At the r2SCAN+U+rVV10 shifted to the HSE06 gap level, K3NaCr2Br9 (P-3m1) shows a n<sub>⊥c</sub> (λ = 589 nm) of 1.88 and an index of refraction along c at a wavelength of 589 nm of 1.74.
According to r²SCAN, tetragonal FeRh<sub>4</sub>Ir<sub>4</sub> (I4/mmm) has a first-neighbor distance r(Fe–Rh) of 2.66 Å and a d<sub>NN</sub>(Ir–Ir) of 2.67 Å.
According to r2SCAN+rVV10, Ca2InGaTe5 (Cmc21) has a ∂E<sub>g</sub>/∂p of -36.8 meV/GPa, a theoretical V(dE_g/dV) of 1.30 eV, a theoretical derivative of the smallest direct gap with respect to ln V of 0.88 eV and a B of 35.4 GPa.
According to r2SCAN+rVV10, triclinic C<sub>14</sub>H<sub>16</sub>N<sub>2</sub>O<sub>8</sub>Zn (P-1) has a N 2p orbital occupancy per atom of 2.4, a band center ε_2p − E<sub>VBM</sub> of occupied N states of -6.96 eV, a H 1s orbital occupancy per atom of 0.6, a band center ε_1s − E<sub>VBM</sub> of occupied H states of -6.25 eV, a Zn 3d orbital occupancy per atom of 10 and a band center ε_3d − E<sub>VBM</sub> of occupied Zn states of -4.16 eV.
At the r2SCAN+rVV10 level, Sr3NiAs2 (Pnma) shows a plasma energy ħω_p of 0.30 eV, a r.m.s. Fermi speed of 1.35 ×10⁵ m/s, a product of resistivity and mean free path of 814 ×10⁻¹⁶ Ω m², a smallest intraband plasma frequency of 0.14 eV, a highest plasma frequency ω<sub>p</sub> in any direction of 0.44 eV and a product of resistivity and electron mean free path along the most favourable axis of 395 ×10⁻¹⁶ Ω m².
At the r2SCAN+rVV10 level, triclinic C<sub>17</sub>H<sub>12</sub>N<sub>2</sub>O<sub>4</sub> (P-1) shows an electron effective mass m* of 23.00 m₀.
According to r2SCAN shifted to the HSE06 gap + spin-orbit coupling, monoclinic LaAtCl<sub>2</sub> (P2<sub>1</sub>/m) has a refractive index extrapolated to infinite wavelength of 2.17, an electronic dielectric constant of 4.69, a refractive index n (λ = 589 nm) of 2.27, a Δn(λ → ∞) of 0.113, an optical anisotropy Δn (589 nm) of 0.148 and a ν<sub>d</sub> of 14.
According to r²SCAN, orthorhombic CaNi<sub>2</sub>In (Pmma) (remark: metallic, and in good metals electrons carry most of the heat) has a bulk-to-shear modulus ratio of 1.88, a speed of sound (longitudinal) of 4.49 km/s, a shear-wave speed c<sub>s</sub> of 2.50 km/s, a mean sound speed of 2.79 km/s, a T<sub>Debye</sub> of 317 K and an amorphous limit of the lattice thermal conductivity of 0.77 W/m-K.
According to r²SCAN, monoclinic SrPdIn (C2/m) has a Pd 4d orbital occupancy per atom of 9.5, a normalized first moment of the occupied Pd 4d projected density of states about E<sub>F</sub> of -2.90 eV, an In 5s orbital occupancy per atom of 1.4, a normalized first moment of the occupied In 5s projected density of states about E<sub>F</sub> of -5.33 eV, an In 5p orbital occupancy per atom of 2.5 and a normalized first moment of the occupied In 5p projected density of states about E<sub>F</sub> of -1.79 eV.
According to r2SCAN+rVV10, KRe2O4F7 (P2/c) has a K 3p orbital occupancy per atom of 6.0, a band center ε_3p − E<sub>VBM</sub> of occupied K states of -9.48 eV, a Re 5d orbital occupancy per atom of 3.7, a band center ε_5d − E<sub>VBM</sub> of occupied Re states of -4.65 eV, an O 2p orbital occupancy per atom of 4.5 and a band center ε_2p − E<sub>VBM</sub> of occupied O states of -1.97 eV.
According to r²SCAN, orthorhombic CaLa<sub>3</sub>Mg<sub>4</sub> (Pmmm) has a modulus of elasticity in shear of 19.8 GPa, a Young's modulus (Y) of 49.1 GPa, a Poisson's ratio of 0.24, a crystallographic density D<sub>x</sub> of 3.64 g/cc, a B of 31.7 GPa and a universal elastic anisotropy (A<sub>U</sub>) of 2.6.
At the r²SCAN level, rhombohedral Lu<sub>3</sub>Mg<sub>2</sub>MnS<sub>8</sub> (R-3m) shows a maximum ρλ over the transport axes of 141 ×10⁻¹⁶ Ω m² and a charge-current spin polarization P<sub>j</sub> of 100 %.
At the r2SCAN+rVV10 level, trigonal HgBi<sub>2</sub> (P-3m1) shows a bulk modulus of 27 GPa.
At the r²SCAN level, hexagonal Rh<sub>2</sub>Bi<sub>3</sub> (P6<sub>3</sub>/mmc) shows an E<sub>form</sub> of -0.1 eV/atom.
According to r²SCAN, orthorhombic CaLa<sub>3</sub>Zn<sub>3</sub> (Cmmm) has an interband ε<sub>2</sub> at 0.5 eV of 81, an interband ε<sub>2</sub> at 0.75 eV of 61, an interband ε<sub>2</sub> at 1 eV of 38, an interband ε<sub>2</sub> at 1.25 eV of 31, an interband ε<sub>2</sub> at 1.5 eV of 28 and an interband ε<sub>2</sub> at 2 eV of 20.
At the r²SCAN level, orthorhombic LaAg<sub>3</sub> (Pmmn) shows a mean Bader effective charge Q<sub>B</sub> of La of 1.52 e and a mean Bader effective charge Q<sub>B</sub> of Ag of -0.51 e.
According to r2SCAN+rVV10, triclinic C<sub>8</sub>H<sub>8</sub>ClN<sub>3</sub>S (P-1) has an energy offset between the first and second valence bands of 0.02 eV.
According to r²SCAN, L12 TiIr<sub>3</sub> has a real part of the dielectric function at 633 nm of 27 and an imaginary part of the dielectric constant at a wavelength of 633 nm of 35.
At the r2SCAN+U+rVV10 level, monoclinic BiMnO<sub>2</sub>Cl (P2<sub>1</sub>/m) shows a density-of-states mass m<sub>d</sub>* for holes of 11 m₀, a N<sub>v</sub> at 300 K of 8.7e+20 per cm³ and an energy offset ΔE to the next same-spin valence band of 0.13 eV.
According to r²SCAN, orthorhombic NbGa<sub>2</sub> (Pnma) has an interband ε<sub>2</sub> at 0.5 eV of 30, an interband ε<sub>2</sub> at 0.75 eV of 35, an interband ε<sub>2</sub> at 1 eV of 34, an interband ε<sub>2</sub> at 1.25 eV of 26, an interband ε<sub>2</sub> at 1.5 eV of 23 and an interband ε<sub>2</sub> at 2 eV of 22.
At the r²SCAN level, orthorhombic HfZr<sub>2</sub>Ni (Cmcm) shows an interband ε<sub>2</sub> at 0.5 eV of 66, an interband ε<sub>2</sub> at 0.75 eV of 56, an interband ε<sub>2</sub> at 1 eV of 48, an interband ε<sub>2</sub> at 1.25 eV of 43, an interband ε<sub>2</sub> at 1.5 eV of 36 and an interband ε<sub>2</sub> at 2 eV of 23.
At the r²SCAN level, tetragonal Pd<sub>6</sub>PtAu (P4/mmm) shows a magnetic polarization J of 0.24 T and a spin polarization P at the Fermi energy of -64 %.
According to r²SCAN, orthorhombic Pt<sub>3</sub>Cu<sub>3</sub>Ga<sub>2</sub> (Pmmm) has a free-carrier plasma energy without interband screening of 5.01 eV, a smallest principal value of unscreened ħω_p of 3.96 eV, an energy of the lowest-lying plasmon of 15.48 eV, a plasmonic figure of merit −ε′/ε″ at 633 nm of 0.34, an α<sub>s</sub> (opaque sample) of 36 % and a visible light transmission (VLT) through a 10 nm film of 24 %.
At the r²SCAN level, ScPd9Au2 (P4/mmm) shows an E<sub>form</sub> of -0.3 eV/atom.
At the r²SCAN level, SrPt (P63/mmc) shows a reflectance at 450 nm of 35 %, a reflectance at 550 nm of 26 %, a reflectance at 633 nm of 34 % and a reflectance at 650 nm of 38 %.
At the r²SCAN level, orthorhombic IrPTe (Pbca) shows a ∂E<sub>g</sub>/∂p of 10.6 meV/GPa, a theoretical V(dE_g/dV) of -1.68 eV, a theoretical derivative of the smallest direct gap with respect to ln V of -1.87 eV and a B of 158 GPa.
At the r2SCAN+rVV10 shifted to the HSE06 gap level, triclinic C<sub>18</sub>H<sub>14</sub>AuCl<sub>2</sub>PS (P-1) shows an E<sub>onset</sub> (direct absorption, α = 1/μm) of 3.60 eV, a theoretical offset of the absorption onset above the band gap of 0.06 eV, an E<sub>onset</sub> (direct absorption, α = 10/μm) of 3.97 eV, an absorption coefficient at 589 nm from direct transitions of 0.00 per μm and a limiting efficiency of a 0.5-micrometre-thick solar cell based on the direct absorption spectrum of 0.7 %.
According to r²SCAN, tetragonal Fe<sub>3</sub>Co<sub>5</sub> (I4mm) has a CIELAB lightness of 78, a CIELAB a* of 2, a b* value of 2 and a chroma C* of 3.
According to r2SCAN+U, triclinic KVHBP<sub>2</sub>O<sub>9</sub> (P-1) has a magnetic moment of 0.1 μ_B/atom.
According to r²SCAN, tetragonal Y<sub>4</sub>Mg<sub>3</sub>Au (P4/mmm) has a 4d-projected local density of states at the Fermi level per eV per yttrium atom of 1.00 and a 5d-projected local density of states at the Fermi level per eV per gold atom of 0.078.
At the r²SCAN level, tetragonal BaAg<sub>6</sub>Sn<sub>2</sub> (P4/mmm) shows an avg. Im ε<sub>inter</sub> for λ from 800 to 2500 nm of 32.
According to r²SCAN, Li5Zr3S8 (R-3m) has a real part of the dielectric function at 633 nm of 7.0 and an imaginary part of the dielectric constant at a wavelength of 633 nm of 0.88.